First-principles data

Calculations on Hf2ZrSn2Se10 in P-3m1 (+2% biaxial strain in the (0001) plane) with r²SCANh yield a theoretical direct band gap of 1.912 eV.

Calculations on Mn6Te5S in R3 (+1.6% uniaxial strain along [11-20]) with PBEsol yield a largest single-site spin moment (m_max) of 3.762 μ_B, an elastic strain energy of 0.954 meV/atom and a uniaxial stress (tension positive) of 0.973 GPa.

Calculations on V6Ru7 in R-3m with MS-PBEl yield a mean density of states in a window of roughly ±0.4 eV centred on EF of 1.067 states/eV per atom.

Calculations on Mo2TiSiC4 in P3m1 with HSE06 yield a theoretical electronic band gap of 0.00 eV.

Calculations on Ga3As2Sb in Immm with MACE-MPA-0 (machine-learned potential) yield a volume of 20.6 Å3/atom.

Calculations on Zr8Cu2FeNi in P422 (+3.6% shear strain between [001] and [110]) with r2SCAN yield a mean nearest-neighbour (NN) spacing of 2.697 Å, a min. Zr–1NN distance of 2.701 Å and a longest Zr bond length in the first coordination shell of 3.486 Å.

With PBEsol, we obtain for Ba2WAgO6 in C2/m an E_form of -2.24 eV per atom.

Calculations on YTaN2O in Ima2 with r2SCAN yield an E_form of -2.21 eV per atom.